ZrAuIn (F-43m) was studied in r²SCAN, where its relative energy of the ZrBeSi-type form equals 111 meV per atom.
Within r²SCAN, Cr2NiIn (P4mm) is found to have an energy of formation of 0.07 eV/atom.